Simulation summary

Calculations on CdAl2O4 (space group R-3) with HSE06 yield a calculated min. direct gap of 4.54 eV.

With r²SCAN+rVV10, we obtain for CaMgBi (space group #129) (remark: the magnetic order is undecided) a maximum on-site magnetic moment of 0.19 Bohr magnetons, a saturation magnetization of 0.12 T and a magnitude of the spin polarization at the Fermi level of 37 %.

Calculations on Ca2CuIn3 (space group #156) with r2SCAN yield a shear modulus of 28 GPa and a Young modulus of 71 GPa.

Calculations on Be2Si2AsP3 (space group #5) with r2SCAN yield a cell volume per atom of 17.2 Å3/atom.

Calculations on La2CuInSe5 (space group #62) with HSE06 yield a calculated min. direct gap of 1.43 eV, a bandgap calculated with spin–orbit coupling (SOC) of 1.35 eV, a crystal density of 6.43 g/cm^3 and an energy above the lowest-energy combination of other phases of 15 meV/atom.

Calculations on O'3-sodium nickel dioxide (space group #12) with PBEsol yield a shear modulus of 69 GPa and a Young modulus of 175 GPa.

With spin-polarised G0W0@r²SCAN (with PBEsol+U's spin-orbit coupling added), we obtain for spinel zinc iron oxide (space group #227) (start: r²SCAN) a spin–orbit-corrected G₀W₀(r²SCAN) bandgap of 2.64 eV, a CBM spin splitting (G0W0+SOC, r²SCAN starting point) of 0.00 eV and an onset of unoccupied d states measured from the conduction band bottom (G0W0+SOC, r2SCAN starting point) of 0.00 eV.

With r²SCAN+rVV10, we obtain for the (01-2) surface of Tl2CN2 (space group P-1) a surface energy σ of 0.26 J m⁻².